RPBE gives a (112)-oriented surface of Zr₂CuAu₃In₂ (P-4m2) an E_ad of H using RPBE of -0.26 eV.